First-principles data

Task: estimate the DFT (r2SCAN) result for La11Y12SbO24(O2)12 in Cm.
Answer: V/N 14.1 Å3/atom

Q: What does hybrid DFT (HSE06) give for Sr5Mn5O13 in P4/m?
A: The calculated energy gap is 1.99 eV.

Task: estimate the DFT (r2SCAN) result for monoclinic La4B6O15 in C2/c.
Answer: V/N 10.7 Å3/atom

Q: What does hybrid DFT (HSE06) give for monoclinic Sb2OSe2 in C2/m?
A: The calculated energy gap is 1.45 eV.